DFT results

NbTeSe (space group Cm) by vdW-DF3-opt2 (remark: doubtful: it includes the strain energy of another functional's geometry) => mixing energy relative to NbSe<sub>2</sub> and NbTe<sub>2</sub> in the R3m structure 8.948 meV/atom